| Formula | Case | Method | Remark | Result |
|---|---|---|---|---|
| interstitial hydrogen in amorphous indium gallium oxide (In:Ga = 1:2) | number of atoms: 180, sample index: 7 | r²SCAN | a learned potential made the glass; not checked against measurements | E<sub>mean</sub> over all O sites − E<sub>min</sub> (lowest found), charge state +1 0.89 eV; std. dev. of E over all O sites, charge state +1 0.40 eV |
| V_O defect in amorphous In-Zn oxide, In/Zn = 5/1 | number of atoms: 174, sample index: 2 | r²SCAN | a learned potential made the glass; not checked against measurements | mean energy over all O sites relative to the most stable form found, charge +2, each only locally relaxed 1.23 eV; energy standard deviation over every O site, q = +2, local relaxation only 0.60 eV |
| O-vacancy defect in amorphous InGaZnO<sub>4</sub> | number of atoms: 168, sample index: 5 | r²SCAN | a learned potential made the glass; not checked against measurements | mean energy over all O sites relative to the most stable form found, charge +2, each only locally relaxed 1.50 eV; energy standard deviation over every O site, q = +2, local relaxation only 0.59 eV |
| V_O defect in amorphous In-Zn oxide, In/Zn = 1/1 | number of atoms: 162, sample index: 1 | r²SCAN | a learned potential made the glass; not checked against measurements | mean energy over all O sites relative to the most stable form found, charge +2, each only locally relaxed 1.30 eV; energy standard deviation over every O site, q = +2, local relaxation only 0.53 eV |
| an O vacancy in amorphous In-Ga-Zn oxide (In:Ga:Zn = 1:1:4) | 156-atom sample no. 3 | r²SCAN | a learned potential made the glass; not checked against measurements | mean energy over all O sites relative to the most stable form found, charge +2, each only locally relaxed 1.38 eV; energy standard deviation over every O site, q = +2, local relaxation only 0.58 eV |
| O-vacancy defect in amorphous In<sub>2</sub>O<sub>3</sub> | number of atoms: 180, sample index: 1 | r²SCAN | a learned potential made the glass; not checked against measurements | mean energy over all O sites relative to the most stable form found, charge +2, each only locally relaxed 1.24 eV; energy standard deviation over every O site, q = +2, local relaxation only 0.65 eV |
| an O vacancy in amorphous In-Ga-Zn oxide (In:Ga:Zn = 1:3:2) | 168-atom sample no. 6 | r²SCAN | a learned potential made the glass; not checked against measurements | mean energy over all O sites relative to the most stable form found, charge +2, each only locally relaxed 1.84 eV; energy standard deviation over every O site, q = +2, local relaxation only 0.88 eV |
| an O vacancy in amorphous In-Ga oxide (In:Ga = 1:5) | 180-atom sample no. 7 | r²SCAN | a learned potential made the glass; not checked against measurements | mean energy over all O sites relative to the most stable form found, charge +2, each only locally relaxed 1.64 eV; energy standard deviation over every O site, q = +2, local relaxation only 0.80 eV |